| crystal | symmetry | case | functional | remark | direction-averaged hole mass mh (harmonic mean) [m_0] |
|---|---|---|---|---|---|
| tetragonal barium oxide (BaO) | P4/nmm, tetragonal | - | rev-vdW-DF2 | doubtful | 1.642 |
| rhombohedral indium gallium aluminum oxide (InGaAl2O6) | R3, rhombohedral | under uniaxial strain of +3% in the [11-20] direction, other dimensions fixed | DFT (LDA) | doubtful | 1.653 |